Computed values

beta-trisilicon tetranitride, vacancy on the silicon sublattice, spin-1/2 center with charge -1 and roughly C1 symmetry by DD-PBE0 on HSE06 geometries => net spin on all the N atoms 0.98 electrons, net spin on all the Si atoms 0.02 electrons
Si2N2O (space group Cmc21), O on N's site next to a vacancy of N, charge -1, spin 1/2, about C1 symmetry by DD-PBE0 on HSE06 geometries => net spin on all the N atoms 0.20 electrons, net spin on all the O atoms 0.11 electrons, net spin on all the Si atoms 0.69 electrons